Simulation summary

When a substrate-free layer, 1.07 nm thick, parallel to the (0001) plane of Ru (elemental ruthenium) (P6_3/mmc) (5 atomic layers, 300 K, current along [1-100]) is calculated with r2SCAN (remark: not checked against measurements), the Sharvin conductance per width G_Sh/W at a Fermi-level offset of -0.2 eV is 22.0 G₀/nm, the Sharvin conductance per width G_Sh/W at a Fermi-level offset of -0.1 eV is 23.3 G₀/nm, the Sharvin conductance per width G_Sh/W at a Fermi-level offset of +0.1 eV is 24.8 G₀/nm and the Sharvin conductance per width G_Sh/W at a Fermi-level offset of +0.2 eV is 24.6 G₀/nm.
We ran RPBE//rev-vdW-DF2 on CH3-covered Co/Si-terminated CoSi(100) (1.17 nm² cell) (remark: not checked against measurements; the surface itself rearranges; at best metastable in rev-vdW-DF2) and found that its adsorption energy per adsorbate averaged over the adlayer, 13.7 per square nanometre, negative if bound is -0.34 eV.